Simulation summary

Within GFN1-xTB (tight binding), ordered Si<sub>0.5</sub>Ge<sub>0.125</sub>Sn<sub>0.375</sub> (Cmm2) ((001)-plane biaxial strain: +4.5%, cell clamped out of plane) is found to have an energy relative to the unstrained cell of 66.13 meV/atom and a mean in-plane stress, positive in tension of 5.732 GPa.